First-principles data

Bi$_{2}$Br$_{3}$I$_{3}$ (space group Cm), ultrathin sheet, 2-layer stack by r²SCAN+rVV10 (remark: doubtful) -> electron affinity χ 3.9 eV